compound, space group, system, theory, remark, result, experiment
Dy4HgSe2, R-3m, -, r²SCAN+rVV10, -, E_f -1.31 eV atom⁻¹, -
Ho4SnSe3, I4/mmm, -, r²SCAN+rVV10, 4f levels left out, calculated band gap 0.00 eV, -
gallium tin oxide (Ga4SnO8), C2/m, Cu at an interstitial site (Cu_i), "r²SCAN, against HSE06's band edges", -, "deepest defect transition level, from the nearer of the VBM and CBM 1.67 eV", -
lutetium cobalt boride (Lu3Co11B4), P6/mmm, -, DFT-r2SCAN, -, E_f -0.31 eV atom⁻¹, -
Zr4SiC3, P63/mmc, (10-10) slab, DFT-r2SCAN, -, work function 3.28 eV, -
Ca-Mg-Pd compound CaMg8Pd4, I4/mmm, -, DFT-r2SCAN, -, volume 19.2 Å³ per atom, -
Li-Ru-Al compound LiRu3Al4, Pmmm, (112) slab, DFT-r2SCAN, -, work function 4.29 eV, -
body-centered tetragonal Li3BN2, -, -, DFT-r2SCAN, -, rigidity modulus 45 GPa; modulus of elasticity 113 GPa, -
Sc4CN, P2/m, -, revTPSS, -, magnetic moment per atom 0.00 Bohr magnetons per atom, -
TiV6Mo3, P21/m, -, DFT-r2SCAN, -, magnetic moment per atom 0.00 Bohr magnetons per atom, -
La-Ni-In compound La2Ni2In, Pbam, -, r²SCAN+rVV10, -, E_surf for the lowest-energy termination of the most easily formed face 0.81 J/m^2; work function ϕ of the energetically favoured termination of the easiest-to-form crystal face 2.77 eV, -
SmFeSi, P4/nmm, -, DFT-r2SCAN, 4f moments left out, "max. atomic moment 2.41 μ_B; J_s 0.00 T; modulus of the electron spin polarization P(E_F) 0.00 %; lowest energy among non-FM spin configurations, referenced to FM -89 meV per magnetic atom", saturation moment per atom 0.1 μB (PbFCl type)
cesium magnesium oxide (Cs6MgO4), P63mc, -, r²SCAN+rVV10, -, bulk modulus B 26 GPa, -
Zr-Tl-Al compound Zr6TlAl, P4/mmm, -, DFT-r2SCAN, -, E_f -0.23 eV atom⁻¹, -
Ca2MgTeO6, P21/c, (011) slab, r²SCAN+rVV10, perhaps lowered by a distortion, surface formation energy 2.43 J/m^2, -
BiGeTe3, R-3, -, r²SCAN+rVV10, -, mass density 6.51 g/cm3; energy above the lowest-energy combination of other phases -30 meV atom⁻¹; E_coh per atom 3.02 eV atom⁻¹, -
tantalum nickel nitride (Ta4Ni2N), Fd-3m, -, DFT-r2SCAN, -, mass density 14.79 g/cm3; energy above the lowest-energy combination of other phases -72 meV atom⁻¹; E_coh per atom 7.24 eV atom⁻¹; DOS at E_F 0.62 per eV per atom, -
monoclinic Rb2KYF6, -, -, DD-r²SCANH with spin-orbit coupling, -, calculated band gap 12.40 eV, -
strontium bismuth oxide (Sr4Bi2O), I4mm, Te on the Bi site (Te_Bi), "the study of a defect (r²SCAN+rVV10, against HSE06's band edges)", -, "defect formation energy at mid-gap under the most favorable growth conditions -0.27 eV; defect formation energy E_f (most stable site, E_F at mid-gap, growth conditions favoring the defect) -0.27 eV", -
zirconium tantalum carbide (ZrTa2C), Cmmm, -, DFT-r2SCAN, -, elongation of the Wulff polyhedron 1; flatness of the crystal's equilibrium form 1.1; surface area fraction of the dominant form on the equilibrium crystal shape 19 %; Wulff-averaged surface energy 2.671 J/m^2; energy of formation of a 5 nm nanocrystal -0.135 eV atom⁻¹; sphericity (Wulff construction) 0.94, -
pyrochlore Y2Ti2O7, -, -, DFT-HSE06, -, E_f -3.50 eV atom⁻¹, "formation enthalpy -3874 kJ/mol, or -3.65 eV/atom (298 K)"
CdAs2, Pna21, -, r²SCAN+rVV10, -, volume 27.1 Å³ per atom, -
B2 NiGa, Pm-3m, "(110) surface, sites: 1", the study of adsorption in the RPA (on RPBE's orbitals and r²SCAN's structures), -, RPA adsorption energy of H2O -0.19 eV; RPA adsorption energy of NH3 -0.30 eV; ΔΔE_ads(H2O − NH3) at the RPA level 0.11 eV, -
platinum tin ruthenium sulfide (Pt7Sn8RuS8), P1, -, DFT-r2SCAN, -, E_f -0.59 eV atom⁻¹, -
lead zirconium titanium oxide (Pb2ZrTiO6), I4mm, Na on the Pb site (Na_Pb), a hydrogen-like model (on r²SCAN's band mass), a hydrogen-like estimate, "defect acceptor level above the valence band edge 0.00 eV; deepest defect transition level, from the nearer of the VBM and CBM 0.00 eV", -
chalcopyrite MgSnSb2, -, -, DD-r²SCANH with spin-orbit coupling, -, calculated band gap 0.90 eV, -
titanium vanadium oxide (Ti2V4O9), P-3c1, (0001) slab, DFT-r2SCAN, -, surface formation energy 1.72 J/m^2, -
Bi2SiO5, Cmc21, -, DFT-r2SCAN, -, mass density 7.82 g/cm3; energy above the lowest-energy combination of other phases 11 meV atom⁻¹; E_coh per atom 4.89 eV atom⁻¹, -
Hf3GeO8, I-42m, -, DFT-HSE06, -, calculated band gap 6.39 eV, -
magnesium mercury zinc selenide (Mg2HgZnSe4), I-42m, (110) slab, DFT-r2SCAN, -, surface formation energy 0.41 J/m^2, -
zirconium palladium silicide (Zr4PdSi), P4/mcc, (111) slab, DFT-r2SCAN, -, work function 3.73 eV, -
NbSe3, P21/m, -, r²SCAN+rVV10, -, energy per unit area required to peel a layer from the bulk 24.12 meV Å⁻², -